DFT results

## trigonal CoNiW2P4 (space group P-3m1), at 4.5 GPa
LDA results
volume: 13 Å³/atom

## rhombohedral Cs2FeSe2O6 (space group R-3m)
r²SCAN results
largest spin moment on one atom: 3.612 μB

## Y6ScGaN8 (space group P2/m), -3% biaxial strain in the (001) plane
r²SCAN results
volume: 13 Å³/atom

## monoclinic AgMnInTe3 (space group Cm), parallel (FM) spin order
B3LYP results
net magnetic moment: 0.8 μB/atom

## tetragonal CoAg2AuIn2 (space group P-4m2)
GGA-PBEsol results
density of states within about 0.2 eV of the Fermi level: 0.424 states/eV per atom

## tetragonal AgCd5 (space group P4/mmm)
GGA-PBEsol results
calculated band gap: 0.0 eV

## trigonal Ti3IrCo2 (space group P-3m1), +3% uniaxial deformation along [1-100]
MACE-MPA-0 (machine-learned potential) results
volume: 14 Å³/atom

## hexagonal TiZnGa (space group P6_3/mmc)
r²SCAN results
elastic constant C33: 202.7 GPa
elastic constant C44: 95.47 GPa
Poisson's ratio (Hill average): 0.213
longitudinal speed of sound in a polycrystal: 5.976 km/s
transverse speed of sound in a polycrystal: 3.607 km/s
elastic Debye temperature: 480.8 K

## rhombohedral YNi2TaO6 (space group R3)
CHGNet 0.3.0 (machine-learned potential) results
remark: without LO-TO splitting
highest zone-center phonon frequency: 643 cm-1

## monoclinic C7H5BrO2 (space group P2_1)
r²SCAN results
mean electron effective mass: 4.14 m_e

## C54 TiGe2 (space group Fddd), +1.5% uniaxial strain along [010]
PET-MAD-S 1.6 (machine-learned potential) results
energy relative to the unstrained cell: 1.824 meV/atom
uniaxial stress, positive in tension: 2.372 GPa

## trigonal In5Ga2ScN8 (space group P3m1)
PBE0 results
calculated smallest direct gap: 1.946 eV

## orthorhombic KCO2H (space group Cmcm), +2% equibiaxial strain in (100), other strain components zero
HSE results
calculated band gap: 6.2 eV

## HfZr2SnTe8 (space group P2/m)
HSE06+D3(BJ) results
density of states within about 0.4 eV of the Fermi level: 0.214 states/eV per atom

## hexagonal MoReTe4 (space group P-6m2)
PBEsol+SOC results
net magnetic moment: 0.0 μB/atom

## trigonal K2LiMnH6 (space group P-3m1)
GGA-PBEsol results
remark: without LO-TO splitting
highest zone-center phonon frequency: 1606 cm-1

## RbAgSiBr6 (space group P312)
GGA-PBEsol results
remark: without LO-TO splitting
highest zone-center phonon frequency: 334 cm-1

## beta-Y2NCl3 (space group C2/m), +2.4% uniaxial strain along [010]
HSE results
calculated band gap: 3.1 eV

## orthorhombic potassium trisulfide (space group Cmc2_1), [100] axis strained by +2.4%, remaining dimensions unchanged
HSE results
calculated smallest direct gap: 2.314 eV

## LiScHf2O6 (space group R3)
GW (G0W0 from PBEsol) results
calculated band gap: 6.8 eV

## trigonal MgCdZn2O4 (space group P3m1)
r2SCAN+rVV10 results
remark: doubtful: it includes the strain energy of another functional's geometry
formation energy: -1.9 eV/atom

## trigonal VInSbF6 (space group P3), parallel (FM) spin order
MS1 results
net magnetic moment: 0.3 μB/atom

## B1 zinc oxide, +1.5% uniaxial deformation along [001]
LDA+U results
energy relative to the unstrained cell: 0.957 meV/atom
uniaxial stress, positive in tension: 2.554 GPa

## orthorhombic Cu2Se3 (space group Immm)
AM05 results
volume: 19 Å³/atom